Computed values

ωB97X-D3(BJ) run on gaseous RhCp(CO)(thf), name: carbonyl(cyclopentadienyl)(tetrahydrofuran)rhodium finished: center-to-ligand d_min(Rh–C) = 1.826 Å, longest centre–ligand distance r_max(Rh–C) = 2.312 Å, centre-to-ligand Rh–O distance = 2.157 Å, angle at Rh between C and the center of the Cp ring = 137 deg, θ(C–Rh–O) = 94 deg, Cg–Rh–O angle (Cg = Cp ring centroid) = 130 deg
LAK on r²SCAN geometries run on amorphous Ga-Zn oxide (Ga:Zn = 2:1), O atom (bonded to 1 Ga and 3 Zn; 3.76 Å from the defect) at interstitial H (charge -1; as H on metal; nearest metals Ga at 1.5 Å, Ga at 3.3 Å, Zn at 3.3 Å, Ga at 3.3 Å and Ga at 3.4 Å) (remark: such values missed their lab check; a learned potential made the glass; usually not the lowest form at this charge; includes a lasting rearrangement of the glass) finished: ¹⁷O quadrupole coupling C_Q (eQV_zz/h) = -2.04 MHz